First-principles data

| crystal | system | method | remark | result |
|---|---|---|---|---|
| amorphous InGaZnO4 with a surface OH density of 6.9 nm⁻² | band of the scissor of SiH2 bonded to N and O (one mode per cell) at the reacting site before the step O-H* + O-SiH2(NHtBu)* → (O)2SiH2* + tBuNH2 (earlier: SiH2(NHtBu)2 binds at O-H and loses NHtBu as tBuNH2), 1.2 nm² cell | r2SCAN+rVV10 | such values missed their lab check in r2SCAN+rVV10; one small patch, and a learned potential made the glass | harmonic wavenumber 955 cm-1; harmonic wavenumber with D in place of H 702 cm-1 |
| bare Mo(110) | band of the W-F stretch of F bonded to W (one mode per cell) at the reacting site before the step WF4* → WF3* + F* (earlier: WF6 dissociates at its bond to F, then the fragment gives F to the face), 1.1 nm² cell | r2SCAN+rVV10 | such values missed their lab check in r2SCAN+rVV10 | harmonic wavenumber 661 cm-1 |
| amorphous SiO2 with 2.1 OSiMe3/nm² and 2.1 OH/nm² | band of the bend of OH bonded to Si (mixed with the Si-O stretch of OH bonded to Si; motion of the slab's own bonds; one mode per cell), 1.5 nm² cell | DFT-PBEsol | such values missed their lab check in r2SCAN+rVV10; one small patch, and a learned potential made the glass | harmonic wavenumber 990 cm-1 |
| bare Ru(0001) | band of the torsion of CH3 bonded to three Ru (one mode per cell) at the reacting site after the step OMe* → O* + CH3* (earlier: OMe is adsorbed alone), 1.0 nm² cell | rev-vdW-DF2 | such values missed their lab check in r2SCAN+rVV10; the product may have lower forms | harmonic wavenumber 469 cm-1 |